Simulation summary

crystal & space group & theory & VB1–VB2 splitting [eV] \\
\hline
melilite-type Ca2ZnSi2O7 & - & DFT (r2SCAN) & 0.00 \\
BaSr3S4 & Cmmm & r²SCAN+rVV10 & 0.00 \\
C21H28N2O6 & P1 & r²SCAN+rVV10 & 0.19 \\
CsTl5O8 & C2/m & DFT (r2SCAN) & 0.00 \\
La2Ti2O5S2 & I4/mmm & DFT (r2SCAN) & 0.00 \\
Ca6As2PCl3 & C2/m & r²SCAN+rVV10 & 0.00 \\
NaPrS2 & R-3m & DFT (r2SCAN) & 0.00 \\
K2ZnO2 & Ibam & DFT (r2SCAN) & 0.12 \\